Computed values

[DFT (r2SCAN)] Al1 Ru1 Sc4 (F4̄3m, cubic): mean net atomic charge of Sc from Bader analysis = 1.18 e, mean net atomic charge of Ru from Bader analysis = -2.88 e, mean net atomic charge of Al from Bader analysis = -1.71 e
[DFT (r2SCAN)] Ag2Cr2O7 (P-1): mean net atomic charge of Ag from Bader analysis = 0.88 e, mean net atomic charge of Cr from Bader analysis = 2.17 e, mean net atomic charge of O from Bader analysis = -0.87 e
[DFT (r2SCAN)] Bi2 Rh2 Sc1 Ta1 (Pmn2₁, orthorhombic): mean net atomic charge of Sc from Bader analysis = 1.56 e, mean net atomic charge of Ta from Bader analysis = 1.38 e, mean net atomic charge of Rh from Bader analysis = -1.25 e, mean net atomic charge of Bi from Bader analysis = -0.22 e
[DFT (r2SCAN)] Au1 Ni5 Zn4 (P4/mmm, tetragonal): mean net atomic charge of Ni from Bader analysis = -0.12 e, mean net atomic charge of Au from Bader analysis = -0.37 e, mean net atomic charge of Zn from Bader analysis = 0.24 e
[r²SCAN+rVV10] Rb2CrAs2 (Ibam): mean net atomic charge of Rb from Bader analysis = 0.76 e, mean net atomic charge of Cr from Bader analysis = 0.88 e, mean net atomic charge of As from Bader analysis = -1.20 e
[DFT (r2SCAN)] Ag2 Al4 La3 (C2/m, monoclinic): mean net atomic charge of La from Bader analysis = 1.34 e, mean net atomic charge of Ag from Bader analysis = -1.28 e, mean net atomic charge of Al from Bader analysis = -0.36 e
[DFT (r2SCAN)] Ag2ScInO4 (P-3m1): mean net atomic charge of Ag from Bader analysis = 0.51 e, mean net atomic charge of Sc from Bader analysis = 2.10 e, mean net atomic charge of In from Bader analysis = 1.95 e, mean net atomic charge of O from Bader analysis = -1.27 e
[DFT (r2SCAN)] Ag6 Ca1 Ge2 (P4/mmm, tetragonal): mean net atomic charge of Ca from Bader analysis = 1.44 e, mean net atomic charge of Ag from Bader analysis = -0.09 e, mean net atomic charge of Ge from Bader analysis = -0.45 e
[DFT (r2SCAN)] Hf2 Ir1 Ni1 (P2₁/m, monoclinic): mean net atomic charge of Hf from Bader analysis = 1.63 e, mean net atomic charge of Ni from Bader analysis = -1.11 e, mean net atomic charge of Ir from Bader analysis = -2.16 e
[r²SCAN+rVV10] Ag1 As2 In3 Te2 (P4̄m2, tetragonal): mean net atomic charge of Ag from Bader analysis = 0.14 e, mean net atomic charge of In from Bader analysis = 0.83 e, mean net atomic charge of As from Bader analysis = -0.82 e, mean net atomic charge of Te from Bader analysis = -0.50 e
[DFT (r2SCAN)] Ba2 Ga1 Zn4 (P2₁/m, monoclinic): mean net atomic charge of Ba from Bader analysis = 1.15 e, mean net atomic charge of Zn from Bader analysis = -0.40 e, mean net atomic charge of Ga from Bader analysis = -0.72 e
[DFT (r2SCAN)] La1 Pt2 Sn2 Ta1 (Pmn2₁, orthorhombic): mean net atomic charge of La from Bader analysis = 1.53 e, mean net atomic charge of Ta from Bader analysis = 1.55 e, mean net atomic charge of Pt from Bader analysis = -1.67 e, mean net atomic charge of Sn from Bader analysis = 0.13 e
[DFT (r2SCAN)] Au2 Ca8 Ni1 (C2/m, monoclinic): mean net atomic charge of Ca from Bader analysis = 0.98 e, mean net atomic charge of Ni from Bader analysis = -2.40 e, mean net atomic charge of Au from Bader analysis = -2.74 e
[DFT (r2SCAN)] Pt2 Rh1 W1 (Pmmn, orthorhombic): mean net atomic charge of W from Bader analysis = 1.33 e, mean net atomic charge of Rh from Bader analysis = -0.20 e, mean net atomic charge of Pt from Bader analysis = -0.56 e
[r²SCAN+rVV10] La1 Pd2 Sb2 Sr1 (P3̄m1, trigonal): mean net atomic charge of Sr from Bader analysis = 1.44 e, mean net atomic charge of La from Bader analysis = 1.65 e, mean net atomic charge of Pd from Bader analysis = -0.82 e, mean net atomic charge of Sb from Bader analysis = -0.72 e
[DFT (r2SCAN)] SrZnO2 (R-3m): mean net atomic charge of Sr from Bader analysis = 1.63 e, mean net atomic charge of Zn from Bader analysis = 1.02 e, mean net atomic charge of O from Bader analysis = -1.33 e
[DFT (r2SCAN)] Re4 Si7 (Cm, monoclinic): mean net atomic charge of Re from Bader analysis = -0.74 e, mean net atomic charge of Si from Bader analysis = 0.42 e
[r²SCAN+rVV10] Au1 Br4 Li1 (P2₁/c, monoclinic): mean net atomic charge of Li from Bader analysis = 0.91 e, mean net atomic charge of Au from Bader analysis = 0.53 e, mean net atomic charge of Br from Bader analysis = -0.36 e
[DFT (r2SCAN)] La3Mn2Si2N3 (I4/mmm): mean net atomic charge of La from Bader analysis = 1.76 e, mean net atomic charge of Mn from Bader analysis = 0.22 e, mean net atomic charge of Si from Bader analysis = 0.11 e, mean net atomic charge of N from Bader analysis = -1.98 e
[DFT (r2SCAN)] Ag1 Ca5 Pt4 (P4/mmm, tetragonal): mean net atomic charge of Ca from Bader analysis = 1.36 e, mean net atomic charge of Pt from Bader analysis = -1.46 e, mean net atomic charge of Ag from Bader analysis = -0.99 e
[r²SCAN+rVV10] C₁₀H₈F₃NO₃S (P2₁, monoclinic): mean net atomic charge of C from Bader analysis = 0.45 e, mean net atomic charge of H from Bader analysis = 0.08 e, mean net atomic charge of O from Bader analysis = -1.23 e, mean net atomic charge of N from Bader analysis = -1.25 e, mean net atomic charge of S from Bader analysis = 1.83 e, mean net atomic charge of F from Bader analysis = -0.67 e
[DFT (r2SCAN)] Co1 La1 P2 (P4/nmm, tetragonal): mean net atomic charge of La from Bader analysis = 1.54 e, mean net atomic charge of Co from Bader analysis = 0.08 e, mean net atomic charge of P from Bader analysis = -0.81 e
[DFT (r2SCAN)] Mg1 Pt2 Sn1 Sr1 (I4̄m2, tetragonal): mean net atomic charge of Sr from Bader analysis = 1.44 e, mean net atomic charge of Mg from Bader analysis = 1.57 e, mean net atomic charge of Pt from Bader analysis = -1.64 e, mean net atomic charge of Sn from Bader analysis = 0.28 e
[r²SCAN+U] Cl6 In1 Np1 Pb1 (P3̄1c, trigonal): mean net atomic charge of Pb from Bader analysis = 1.34 e, mean net atomic charge of In from Bader analysis = 0.85 e, mean net atomic charge of Np from Bader analysis = 2.11 e, mean net atomic charge of Cl from Bader analysis = -0.72 e
[r²SCAN+U] Br8 Ce1 Rb1 Zn2 (R3̄, rhombohedral): mean net atomic charge of Rb from Bader analysis = 0.90 e, mean net atomic charge of Ce from Bader analysis = 2.02 e, mean net atomic charge of Zn from Bader analysis = 1.03 e, mean net atomic charge of Br from Bader analysis = -0.62 e
[DFT (r2SCAN)] Co1 Ti9 W4 (P6₃/mmc, hexagonal): mean net atomic charge of Ti from Bader analysis = 1.00 e, mean net atomic charge of W from Bader analysis = -1.61 e, mean net atomic charge of Co from Bader analysis = -2.58 e
[DFT (r2SCAN)] B6 Nb1 Ti2 V2 (Cmmm, orthorhombic): mean net atomic charge of Ti from Bader analysis = 1.40 e, mean net atomic charge of Nb from Bader analysis = 1.45 e, mean net atomic charge of V from Bader analysis = 0.98 e, mean net atomic charge of B from Bader analysis = -1.03 e
[DFT (r2SCAN)] calcium diazenide (I4/mmm, tetragonal): mean net atomic charge of Ca from Bader analysis = 1.52 e, mean net atomic charge of N from Bader analysis = -0.76 e
[DFT (r2SCAN)] Y2Pt9Cu (P4/mmm): mean net atomic charge of Y from Bader analysis = 1.80 e, mean net atomic charge of Pt from Bader analysis = -0.45 e, mean net atomic charge of Cu from Bader analysis = 0.48 e
[DFT (r2SCAN)] Ag1 In4 Pt1 Sr2 (Amm2, orthorhombic): mean net atomic charge of Sr from Bader analysis = 1.36 e, mean net atomic charge of Pt from Bader analysis = -1.47 e, mean net atomic charge of Ag from Bader analysis = -0.85 e, mean net atomic charge of In from Bader analysis = -0.10 e
[DFT (r2SCAN)] Ba8Al3 (P-1): mean net atomic charge of Ba from Bader analysis = 0.84 e, mean net atomic charge of Al from Bader analysis = -2.25 e
[DFT (r2SCAN)] Ga1 Ge3 Ni4 Sr2 (P4̄m2, tetragonal): mean net atomic charge of Sr from Bader analysis = 1.36 e, mean net atomic charge of Ni from Bader analysis = -0.41 e, mean net atomic charge of Ga from Bader analysis = 0.06 e, mean net atomic charge of Ge from Bader analysis = -0.38 e